{"formula": "uncovered Al(111) surface", "case": "reaction N2H4 → NHNH2* + H* (dissociative adsorption), 1.10 nm² supercell", "xc": "r2SCAN+rVV10", "remark": "this method missed its lab check on barriers", "surface reaction barrier from the adsorbed reactant, E_act [eV]": 1.01, "ΔETS with reactants at infinite separation as reference [eV]": 0.08, "reverse activation barrier Ea(rev) [eV]": 1.33}
{"formula": "amorphous In-Ga-Zn-O (In:Ga:Zn = 1:4:1)", "case": "O atom (bonded to 2 Ga and 2 Zn; 2.81 Å from the defect) at an O vacancy holding one H (charge +1; as H on metal; the missing O was bonded to 2 Ga and 1 Zn; nearest metals Ga at 1.9 Å, Ga at 1.9 Å, Zn at 2.3 Å, Zn at 3.6 Å and Zn at 3.7 Å)", "xc": "LAK on r2SCAN geometries", "remark": "such values missed their lab check; a learned potential made the glass", "electric quadrupole coupling constant C_Q of the O-17 nucleus [MHz]": 2.74}